Simulation summary

Formula  System  Theory  Remark  C_Q (e²qQ/h) of ¹⁷O [MHz]
a-InGaZnO4  O atom (bonded to 2 In and 2 Zn; 3.42 Å from the defect) at interstitial H (charge -1; as a hydroxyl; nearest metals Ga at 2.3 Å, Ga at 2.4 Å, Zn at 2.4 Å, In at 2.6 Å and Zn at 2.7 Å)  HSE06 on r2SCAN geometries  such values missed their lab check; a learned potential made the glass; it may ionize in a larger cell; metals trap two of the electrons, and in HSE06 such forms are almost never as stable as charge +1; includes a lasting rearrangement of the glass  3.45